Computed values

We ran GGA-PBEsol on O at the coincidence interface of Ir(111) with N-terminated TiN(111) (one solute atom per 1.02 nm², matched at 16:13 surface cells, rotated by 13.9°, TiN strained by 0.8% and 0.8%) (remark: not checked against measurements; an idealized interface, with no sites tried inside the TiN) and found that its impurity segregation energy from substitutional solution in bulk iridium, energetically most favourable site (negative if bound) is -2.75 eV.
When Ti impurity at the Σ9 (221)[1-10] symmetric tilt grain boundary in face-centered cubic Ir (one solute per 0.89 nm² of boundary area) is calculated with RPBE (remark: the same calculation in r2SCAN missed its lab check), the impurity segregation energy from substitutional solution in bulk iridium, energetically most favourable site (negative if bound) is -0.21 eV.